Simulation summary

We ran HSEsol+SOC on Ta3W in Pm-3n, no. 223 and found that its theoretical band gap Eg is 0.00 eV.

We ran mBJ on HfAuIn in F-43m, no. 216 and found that its theoretical band gap Eg is 0.46 eV.

When InGa2Al3As4Sb2 in Cm, no. 8 is calculated with HSE06 hybrid DFT, the theoretical band gap Eg is 0.82 eV.

We ran DFT (PBEsol) on AgLaTiO4 in P4/nmm, no. 129 and found that its theoretical band gap Eg is 0.96 eV.

When ZrSH2 in R3m, no. 160 is calculated with HSEsol, the theoretical band gap Eg is 0.64 eV.

When W4S5Se3 in P3m1 is calculated with DFT-LDA, the theoretical band gap Eg is 0.54 eV.

We ran AM05+SOC on Ca4Po3Te in Pm-3m, no. 221 and found that its theoretical band gap Eg is 0.71 eV.

When YRhF6 in R-3, no. 148 is calculated with HSE06 hybrid DFT, the theoretical band gap Eg is 4.49 eV.

We ran r2SCAN meta-GGA on Fe2InB2 in Cmmm, no. 65 (on the lattice of Fe2AlB2) and found that its theoretical band gap Eg is 0.00 eV.

We ran DD-RSH-CAM on CBrN in Pmmn, no. 59 (at 2 GPa) and found that its theoretical band gap Eg is 8.02 eV.

When rock-salt CdS in Fm-3m (+1% uniaxial strain along [111], other dimensions held) is calculated with PBEsol+D3(BJ) (remark: doubtful: the gap is so narrow that the bands may be crossed or inverted), the theoretical band gap Eg is 0.07 eV. Experimentally, unstrained CdS (phase not stated) has a band gap of 2.4 eV (bulk macrocrystals).

We ran SCAN+rVV10 on I3F in Cmc2_1, no. 36 and found that its theoretical band gap Eg is 1.14 eV.

We ran evGW0@r2SCAN on HgZn3SeTe3 in R3m, no. 160 (at 2 GPa) and found that its theoretical band gap Eg is 0.88 eV.

When MgSnBr6 in R-3, no. 148 (+3% biaxial strain in the (0001) plane) is calculated with GW (G0W0 from HSE06), the theoretical band gap Eg is 3.15 eV.

When NaYLuF7 in Amm2, no. 38 is calculated with HSE06 hybrid DFT, the theoretical band gap Eg is 8.11 eV.

When BeAg2TiS4 in I-42m, no. 121 (-3% uniaxial strain along [100]) is calculated with PBEsol+DMFT, the theoretical band gap Eg is 0.96 eV.

When Sc5Al3N8 in Pmmm, no. 47 is calculated with r2SCAN0, the theoretical band gap Eg is 2.50 eV.

We ran HSE06 hybrid DFT on Mo3CuAl2 in Pm (on the lattice of Ti3CuAl2) and found that its theoretical band gap Eg is 0.00 eV.

When SrPbAlTaO6 in F-43m, no. 216 is calculated with DD-r2SCANH, the theoretical band gap Eg is 5.25 eV.

We ran HSE06+D3(BJ) on Sc2SnSi3O11 in P1, no. 1 (on the lattice of Al2SnSi3O11) and found that its theoretical band gap Eg is 5.36 eV.

When Sc3Al2N5 in R-3m, no. 166 is calculated with HSE06 hybrid DFT, the theoretical band gap Eg is 1.57 eV.

We ran LAK on Ir2B3 in P6_3/mmc, no. 194 and found that its theoretical band gap Eg is 0.00 eV.

When ZrSnO4 in Cmmm, no. 65 (at 8 GPa) is calculated with HSE06 hybrid DFT, the theoretical band gap Eg is 4.20 eV.

When KIrSe2 in P-3m1 is calculated with r2SCAN meta-GGA, the theoretical band gap Eg is 1.27 eV.

We ran r2SCAN+rVV10 on CuHg2GaSe4 in I-4, no. 82 (+2.25% shear strain between [110] and [001]) and found that its theoretical band gap Eg is 0.00 eV.

When Ag2CdO4 in I4_1/a, no. 88 is calculated with DFT (PBEsol), the theoretical band gap Eg is 0.91 eV.

We ran HSE06 hybrid DFT on KSrBi in P4/nmm and found that its theoretical band gap Eg is 1.15 eV.

We ran HSE06 hybrid DFT on LaNiCuSi in P6_3mc, no. 186 (on the lattice of SrNiCuSi) and found that its theoretical band gap Eg is 0.00 eV.

We ran HSE06+D3 on GaBrI2 in P-1, no. 2 (at 8 GPa) and found that its theoretical band gap Eg is 1.94 eV.

When Zn7Se6Te in Imm2, no. 44 is calculated with HSE06 hybrid DFT, the theoretical band gap Eg is 1.86 eV.

We ran HSE06 hybrid DFT on B19 TiPd in Pmma (+2.25% shear strain between [001] and [100]) and found that its theoretical band gap Eg is 0.00 eV.

We ran HSE06 hybrid DFT on ZrTi2Ag3Zn3In3 in Cmm2, no. 35 and found that its theoretical band gap Eg is 0.00 eV.